Computed values

Within r²SCAN+U, Cr₈PaSn₇GeAs₇O₄₈ in Cmm2 is found to have a bulk modulus of 219 GPa.
Within the study of adsorption in HSE06+D4 (starting from r²SCAN+rVV10's structures), a (011̄8)-oriented surface of ordered Ba₀.₇₅Sr₀.₂₅Te₀.₅Se₀.₅ in R3̄m is found to have a ΔE_S* (HSE06+D4) of 0.12 eV.
Within r2SCAN meta-GGA, Mn₄Co₅Ga in P4/mmm is found to have a density of 8.37 g/cm^3, an E_compound − E_competing phases of 60 meV/atom, an atomization energy per atom of 4.08 eV atom⁻¹ and a density of states at the Fermi energy of 0.63 per eV per atom.
Within r2SCAN meta-GGA, the (0001) surface of Ba3Ca4H12BrCl in P-6 is found to have a surface energy σ of 0.5 J/m2.
Within RPBE, a (0001)-oriented surface of ZrPt₃ in P6₃/mmc is found to have a DFT-RPBE adsorption energy E_ads of O of 0.45 eV, a CO adsorption energy (RPBE) of -1.01 eV and an E_ads(O) − E_ads(CO) (RPBE) of 1.46 eV.
Within r2SCAN meta-GGA, Sr₂PdSe in R3̄m is found to have a mean atomic volume of 30 Å³ per atom.
Within r2SCAN meta-GGA, Mg₃Al₁₄O₂₄ in P3̄m1 is found to have a magnetization M of 0.0 μ_B/atom.
CsRb2K(TeO3)2 in P-3 was studied in r²SCAN+rVV10, where its heat of formation equals -1.7 eV atom⁻¹.